Computed values

With r²SCAN+rVV10, we obtain for RbNdTe4 (P4/nbm) an rms atomic displacement of rubidium per Cartesian direction at 298 K of 0.156 angstrom, an rms atomic displacement of neodymium per Cartesian direction at 298 K of 0.112 angstrom and an rms atomic displacement of tellurium per Cartesian direction at 298 K of 0.122 angstrom.
With r2SCAN, we obtain for BaO₁₃S₄ (C2/c, monoclinic) an rms atomic displacement of barium per Cartesian direction at 298 K of 0.122 angstrom, an rms atomic displacement of sulfur per Cartesian direction at 298 K of 0.130 angstrom and an rms atomic displacement of oxygen per Cartesian direction at 298 K of 0.161 angstrom.